First-principles data

At the PBEsol on HSE06 geometries level, the Li–Be complex (Li$_\text{Al}$–Be$_\text{Al}$) in 2H-aluminium nitride (charge -1, spin 1, about C1 symmetry, nucleus: Al with 4 N at 1.88 to 1.89 Å, 1.89 Å from the atom with the most spin) (remark: the isotropic part lacks core polarization) shows an isotropic ²⁷Al hyperfine coupling a of -12.7 MHz and an axial ²⁷Al hyperfine coupling b (A∥ = a + 2b) of 0.51 MHz.